a-InGaZnO₄ (cooling rate 270 K/ps), O atom (bonded to 2 In and 1 Zn; 2.56 Å from the defect) at interstitial H (charge -1; as a hydroxyl; nearest metals In at 2.5 Å, In at 2.5 Å, In at 2.8 Å, Zn at 2.8 Å and In at 3.0 Å) / HSE06 on r2SCAN geometries (remark: such values missed their lab check; a learned potential made the glass; metals trap two of the electrons, and in HSE06 such forms are almost never as stable as charge +1) / ¹⁷O quadrupolar coupling constant C_Q -4.94 MHz